Formula & Case & Functional & Remark & ΔE‡ (relative to the separated gas molecule and glass) [eV] & E$_{act}$ with respect to the molecule's most favorable state next to the bond [eV] \\
\hline
densified amorphous SiO2 & reaction Si-O + NH3 → Si-NH2 + H-O of one molecule with one Si-O bond, at one 1.65 Å bond picked for a low transition state, with the attacked Si bonded to 4 O, and the leaving O to 2 Si at an angle of 123° to the bond & PBE0-D3(BJ) on r²SCAN+rVV10 geometries & barely checked against measurements; the glass is a bond-switching model; probably about 0.2 eV too low, to judge by coupled cluster on molecules & 0.21 & 0.87 \\